{"compound": "cubic yttrium(III) oxide", "space_group": "Ia-3, No. 206", "system": "iron substituting for yttrium, at the 8a Wyckoff position with 6 O nearest neighbours, average distance 2.28 Å", "method": "r2SCAN meta-GGA", "Bader charge on Fe for defect charge state q = +2 [e]": 1.98, "Bader charge on Fe for defect charge state q = +1 [e]": 1.92, "Bader charge on Fe for defect charge state q = 0 [e]": 1.86, "Bader charge on Fe for defect charge state q = -1 [e]": 1.40, "Bader charge on Fe for defect charge state q = -2 [e]": 0.80}
{"compound": "rhombohedral BaTiO3", "space_group": "R3m", "system": "interstitial Fe", "method": "r2SCAN meta-GGA", "Bader charge on Fe for defect charge state q = +4 [e]": 1.65, "Bader charge on Fe for defect charge state q = +3 [e]": 1.46, "Bader charge on Fe for defect charge state q = +2 [e]": 1.18, "Bader charge on Fe for defect charge state q = +1 [e]": 0.93}
{"compound": "galena (lead sulphide)", "space_group": "Fm-3m, No. 225", "system": "iron interstitial", "method": "r2SCAN+rVV10", "Bader charge on Fe for defect charge state q = +3 [e]": 1.12, "Bader charge on Fe for defect charge state q = +2 [e]": 0.94, "Bader charge on Fe for defect charge state q = +1 [e]": 0.74}
{"compound": "silicon", "system": "substitutional iron", "method": "r2SCAN meta-GGA", "remark": "may be far off, from a poor partition", "Bader charge on Fe for defect charge state q = +1 [e]": 0.16}